First-principles data

r²SCAN run on Sc2CoGaGe (C2/m), -4.5% uniaxial strain along [100], other dimensions held finished: density of states within about 0.2 eV of the Fermi level = 0.568 states/eV per atom, uniaxial stress, positive in tension = -9.797 GPa
GGA-PBEsol run on PdTaF6 (Fm-3m) finished: formation energy = -2.42 eV/atom
r²SCAN run on HfZrV6Ge4 (Amm2), -2.4% biaxial strain in the (001) plane finished: longest distance from V to its first shell of neighbours = 3.211 Å, strain normal to the (001) plane = 1.776 %
r²SCAN run on TaRu2Al2Ge (I4/mmm) finished: density of states within about 0.4 eV of the Fermi level = 0.394 states/eV per atom
SevenNet-l3i5 (machine-learned potential) run on PbSiO4 (F-43m) finished: formation energy = -1.50 eV/atom
HSE run on Mg3La3NiPd2 (P-62m), +1% biaxial strain in the (10-10) plane finished: calculated band gap = 0.00 eV
r2SCAN+D3(BJ) run on ZrSnSe2Te2 (P-3m1), -1.5% biaxial strain in the (0001) plane finished: strain normal to the (0001) plane = 0.752 %
WC run on Sb2GaP2As (Imm2) finished: lowest optical phonon at the zone centre (negative if imaginary) = -38.61 cm⁻¹
LAK run on BaCaIr3Rh (R-3m) finished: density of states within about 0.4 eV of the Fermi level = 0.912 states/eV per atom
HSE run on TiSn3S6Se2 (C2) finished: calculated smallest direct gap = 0.821 eV
rev-vdW-DF2 run on dimorphite (As4S3) (Pnma), at 0.5 GPa finished: hole mass (harmonic mean over directions) = 0.716 m_e
r²SCAN run on HfZrAsP (P-6m2) finished: formation energy = -1.43 eV/atom